With r²SCAN, we obtain for In on Hf's site near the interface of amorphous HfO2 on amorphous In3GaZn2O8 (5.6 Å into the amorphous HfO2 from interface 2, at a site bonded to 6 O) (remark: one site in one model; involves a charge at which the stack's own anions bond to each other; the same calculation in HSE06 missed its lab check) an effective correlation energy U for defect charge q = 0 of -0.10 eV.
Calculations on oxygen vacancy (V_O) in the vicinity of the HfO2/Ge(001) interface (0.2 Å into the amorphous HfO2 from interface 2, the lower (001) face of Ge against HfO2, at a site bonded to 2 Ge + 1 Hf) with r²SCAN (remark: one site in one model; includes a wider rearrangement of the stack; the carrier is trapped on other atoms nearby; a lower structure may be missing; the same calculation in HSE06 missed its lab check) yield an effective correlation energy U for defect charge q = +1 of -0.60 eV.
Calculations on C on Si's site near the interface of nitrided SiO2 on the polar faces of 4H-SiC (1.1 Å into the 4H-SiC from interface 2, the C face, (000-1), of 4H-SiC against nitrided SiO2, at a site bonded to 2 C + 2 N) with HSE (remark: one site in one model; includes a wider rearrangement of the stack; this method missed its lab check) yield an effective correlation energy U for defect charge q = -1 of 0.56 eV.
With HISS, we obtain for interstitial-type B defect near the boundary of non-crystalline Al2O3 on non-crystalline InGa3Zn2O8 (1.4 Å into the amorphous InGa3Zn2O8 from interface 2, bonded to 4 O at charge +3, bonded to 1 Ga + 2 O at charge +1) (remark: one site in one model; includes a wider rearrangement of the stack; the defect moves or rebonds away from this site; not converged with the cell's size; an unsure charge correction; its depth differs with its charge; the same calculation in HSE06 missed its lab check) an effective correlation energy U for defect charge q = +2 of -4.22 eV.
With r²SCAN, we obtain for a near-interface H_i at the GaN(0001)/pseudomorphic Al0.5Ga0.5N interface (2.7 Å from interface 1 on the GaN side, Ga-polar GaN(0001)/Al0.5Ga0.5N, bound to 1 N in the +1 charge state and 3 Ga in the -1 state) (remark: one site in one model; its depth differs with its charge; the same calculation in HSE06 missed its lab check) an effective correlation energy U for defect charge q = 0 of -1.58 eV.
Calculations on S_O near the a-HfO2/monolayer WS2 interface (site in the amorphous HfO2 film, 3.0 Å off interface 1, CN = 3 (Hf)) with TASK (remark: one site in one model; includes a wider rearrangement of the stack; not converged with the cell's size; the same calculation in HSE06 missed its lab check) yield an effective correlation energy U for defect charge q = +3 of -1.70 eV, an effective correlation energy U for defect charge q = +2 of 1.83 eV and an effective correlation energy U for defect charge q = +1 of -2.35 eV.
With HSE, we obtain for a Si monovacancy near the interface between SiO2 and Si(111) (1.5 Å into the Si from interface 2, at a site bonded to 4 Si) (remark: one site in one model; a nearby site is lower; a lower state of another sort isn't counted; includes a wider rearrangement of the stack; the carrier is trapped on other atoms nearby; this method missed its lab check) an effective correlation energy U for defect charge q = -1 of 0.56 eV.
Calculations on an O vacancy near the interface of HfO2 on GaAs(110) (4.2 Å into the amorphous HfO2 from interface 1, the upper (110) face of GaAs against HfO2, at a site bonded to 4 Hf) with r²SCAN (remark: one site in one model; includes a wider rearrangement of the stack; not converged with the cell's size; the same calculation in HSE06 missed its lab check) yield an effective correlation energy U for defect charge q = 0 of 1.10 eV.
Calculations on substitutional C on the Si site near the Al2O3/4H-SiC(0001) interface (0.6 Å deep in 4H-SiC from interface 2, Al2O3 on the (000-1) C face, 4-fold C-coordinated site) with TASK (remark: one site in one model; includes a wider rearrangement of the stack; the same calculation in HSE06 missed its lab check) yield an effective correlation energy U for defect charge q = +1 of 0.21 eV and an effective correlation energy U for defect charge q = 0 of -0.98 eV.
With TASK, we obtain for substitutional Zn on the Si site near the a-SiO2/a-InGaZnO4 interface, model 2 (site in the amorphous SiO2 film, 1.6 Å off interface 2, CN = 4 (O)) (remark: one site in one model; includes a wider rearrangement of the stack; not converged with the cell's size; the same calculation in HSE06 missed its lab check) an effective correlation energy U for defect charge q = -1 of -0.88 eV.
With HISS, we obtain for V_Ga near the interface of SiO2 on polar GaN surfaces (6.0 Å inside GaN from its Ga-polar (0001) interface with SiO2 (interface 1), bonded to 4 N) (remark: one site in one model; not converged with the cell's size; an unsure charge correction; the same calculation in HSE06 missed its lab check) an effective correlation energy U for defect charge q = -1 of 0.52 eV and an effective correlation energy U for defect charge q = -2 of 0.46 eV.